DFT results

ordered chalcopyrite zinc tin diphosphide, Mo_Sn, sublattice concentration 1/10 by r²SCAN+rVV10 → cell spin magnetic moment 2 Bohr magnetons, maximum local spin moment 1.247 Bohr magnetons
In4Al2NP5 [Pm], Si_P (site 4 of 5), sublattice concentration 1/10 by hybrid DFT (HSE06) (remark: doubtful) → cell spin magnetic moment 0.000 Bohr magnetons, maximum local spin moment 0.000 Bohr magnetons
FeRh2Co [I-4m2], neutral V_Co, supercell of 32 atoms by hybrid DFT (HSE06) (remark: doubtful) → cell spin magnetic moment 54.23 Bohr magnetons
OsBr4 [Cmmm], Fe substituting for Os, 1 in 6 by mBEEF → cell spin magnetic moment 1.998 Bohr magnetons, maximum local spin moment 3.667 Bohr magnetons
BaCuSb [P63/mmc], Sn_Sb, sublattice concentration 1/8 by HSEsol (remark: doubtful) → cell spin magnetic moment 0.000 Bohr magnetons, maximum local spin moment 0.000 Bohr magnetons
rutile SnO2 [P42/mnm], Mn substituting for Sn, 1 in 8 by DFT-PBEsol → cell spin magnetic moment 3 Bohr magnetons, maximum local spin moment 2.557 Bohr magnetons
Fe2PtNi [I4/mmm], Ru_Fe, sublattice concentration 1/16 by N12 (remark: doubtful) → cell spin magnetic moment 47.93 Bohr magnetons
In3GaTe2Se2 [P3m1], Bi substituting for Se (site 4 of 4), 1 in 12 by PBEsol+D3(BJ) (remark: doubtful) → cell spin magnetic moment 0.312 Bohr magnetons, maximum local spin moment 0.033 Bohr magnetons
Gd6MoO12 [R-3], N_O (next to 4 Gd), 8.33% N-doped by WC → cell spin magnetic moment 42.98 Bohr magnetons, maximum local spin moment 6.891 Bohr magnetons
HfTiGe2O8 [Cm], F_O (site 4 of 8), sublattice concentration 1/24 by DFT-PBEsol → cell spin magnetic moment 1 Bohr magnetons, maximum local spin moment 0.375 Bohr magnetons
BaMnP2Se8 [P-3], Si_P, sublattice concentration 1/6 by r²SCAN+rVV10 (remark: doubtful: the moment doesn't fit the electron count, so bands are partly filled on this k-mesh) → cell spin magnetic moment 8.258 Bohr magnetons, maximum local spin moment 3.395 Bohr magnetons
TiCrN2 [P-3m1], Co_Cr (site 2 of 2), sublattice concentration 1/12 by hybrid DFT (HSE06) (remark: not the ground state) → cell spin magnetic moment 33.49 Bohr magnetons, maximum local spin moment 2.903 Bohr magnetons